At the r2SCAN+rVV10 level, monoclinic SnHg2Cl6 (C2/m, no. 12) shows a formation enthalpy of -0.97 eV atom⁻¹.